Simulation summary

According to rMS-RPBEl, the Sb_{Ge} defect in germanium(IV) oxide in I-4, #82 (1/12 substitution) has a net spin moment of the cell of 1 μB and a largest spin moment on one atom of 0.222 μB.
At the r²SCAN+rVV10 level, the (11-20) surface of CrMoCN in P-3m1 (6.9 Å film) (remark: doubtful: it includes the strain energy of another functional's geometry) shows a surface energy of 3.25 J/m².
According to r2SCAN, the V_{As}⁰ defect (site 3 of 4) in Ga3BAs4 in P3m1, #156 (32-atom supercell) has a largest shift of a host atom of 0.379 Å.
At the r2SCAN level, the Ga_{Mg} defect in MgZn2WN4 in I-42m, #121 (1/5 substitution) shows a lattice constant a of 4.676 Å, a lattice constant c of 9.031 Å, a mean distance from the doped site to its 4 nearest neighbours of 1.970 Å and a change in volume per atom of -0.259 %.